- Cr3Zn2MgO8 (R-3m): r2SCAN+U N(EF) 0.15 per eV per atom